DFT results

SevenNet-0 (machine-learned potential) run on Rb2NbPAs (Immm) finished: heat of formation = -0.22 eV per atom
revPBE run on Mo3Cr3Si2 (R32), +3% uniaxial strain along [0001], other dimensions held finished: density of states N(E) averaged over approximately E_F ± 0.2 eV = 0.658 states/eV per atom
r²SCAN run on chromium(III) oxychloride, free-standing 2D crystal finished: electron affinity = 4.83 eV
PBE run on α-sodium aluminum hydride, under biaxial strain of -4.5% in the (001) plane, other dimensions fixed finished: ε(0) = 10.0